Simulation summary

Crystal & Case & Theory & Remark & Result \\
\hline
wurtzite GaN with 33.3% In on the cation sublattice & (0001)-oriented film at +2% biaxial strain, single Ga₃₂In₁₆N₄₈ special quasirandom structure, lowest unconstrained polarization-switching path found for 48 formula units & PBEsol & not checked against measurements & barrier height for polarization switching 93.7 meV per formula unit \\
bare W(110) & reaction Mo(CO)6 → Mo(CO)5* + CO* at a full inhibitor layer of ethanol (bound by EtOH → C2H5O* + ½ H2; 6.7 per nm²), less one molecule per cell,, 1.48 nm² cell & optB88-vdW//r²SCAN+rVV10 & not checked against measurements; other bonds change too; the inhibitors move aside, over an unknown barrier; the reference layer relaxed to a lower form & reaction energy to the adsorbed products, relative to the separated reactants -1.03 eV \\
amorphous Ga-Zn-O with Ga:Zn = 1:1 & Ga atom (bonded to 4 O; 3.40 Å from the defect) at an O vacancy holding one H (charge -1; as H on metal; the missing O was bonded to 1 Ga and 3 Zn; nearest metals Ga at 1.5 Å, Zn at 1.7 Å, Zn at 1.8 Å, Zn at 2.0 Å and Ga at 3.3 Å) & r2SCAN & such values missed their lab check; a learned potential made the glass; metals trap two of the electrons, and in HSE06 such forms are almost never as stable as charge +1 & nuclear quadrupole coupling constant C_Q of ⁷¹Ga -18.3 MHz; asymmetry parameter of the nuclear quadrupole interaction 0.53 \\
α-AlF₃(011̄2) at the hexacoordinated surface site & ligand transfer F* + Hacac → acac* + HF, which hands acac to a top Al atom (originally bonded to 6 F), A = 1.92 nm² per surface cell & r²SCAN+rVV10 & the product has a lower form & ZPE correction to the reaction energy (separated reactants → separated products) -0.09 eV \\